crystal; theory; double refraction at 230 nm (if that is longer than the direct-gap wavelength); refractive index at 230 nm (for photon energies below the direct gap)
baddeleyite (ZrO₂); r²SCAN with independent particles and G0W0's gap, at 230 nm; 0.178; 2.46